germanium-I, Ir at a substitutional site, neutral charge state with 1 unpaired electron
functional: PBEsol
remark: from a small supercell, whose images affect the defect strongly; the host's gap nearly or wholly closes in this functional; sensitive to a small gap between the defect's levels
on-site force constant of Ir along the softest direction: 16.6 eV/Å²
intermediate principal on-site spring constant k_mid of iridium: 16.6 eV/Å²
on-site force constant of Ir along the stiffest direction: 18.1 eV/Å²